Simulation summary

Q: What does PBEsol+DMFT give for As substituting for Ir in VIr3 (space group Pm-3m) (8.33% As)?
A: The maximum PM-phase persistent d-shell moment is 0.378 μ_B and the largest equal-time local magnetic moment of any d shell is 1.857 μ_B.